DFT (LDA) predicts that PaSO (F-43m) has a calculated band gap of 0.00 eV. DFT (r2SCAN) predicts that the (100) WTa surface (Cmmm) (thickness t = 11.1 Å) has a surface energy of 3.73 J/m². DFT (PBE) predicts that Br at the S position (Br_S) (site 4 of 5) in a sheet of MoW2S5Se (site fraction 1/15) (remark: doubtful) has an ionization potential of 4.51 eV. MACE-MPA-0 (machine-learned potential) gives the (100) Ru2GeSi surface (P21) (thickness t = 14.4 Å) a surface energy of 1.74 J/m². DFT (PBEsol) predicts that a neutral N vacancy defect (Vac_N) (next to 3 Hf and 2 Mo) in MoHfN2 (P-6m2) (supercell size: 32 atoms) has a mean outward shift of the defect site's first shell of neighbours of -0.056 Å and a largest shift of a host atom of 0.115 Å. DFT (PBE) gives As at the Se position (As_Se) in marcasite-type iron diselenide (Pnnm) (site fraction 1/16) a lattice constant a of 4.833 Å, a lattice constant b of 5.790 Å, a lattice constant c of 3.572 Å, a mean distance from the doped site to its 4 nearest neighbours of 2.404 Å and a change in volume per atom of -0.031 %. DFT (PBE) gives AlGaNP (R3m) a shear modulus (Hill average) of 45.52 GPa, a Young's modulus (Hill average) of 118.7 GPa, an elastic constant C11 of 152.1 GPa, an elastic constant C12 of 72.00 GPa, an elastic constant C13 of 59.97 GPa and an elastic constant C33 of 228.8 GPa. SCAN predicts that a neutral interstitial Li atom (Li_i) in β-silicon nitride (P63/m) (Si-rich limit, 42-atom supercell) (remark: doubtful: it includes the strain energy of another functional's geometry) has a defect formation energy of 2.58 eV.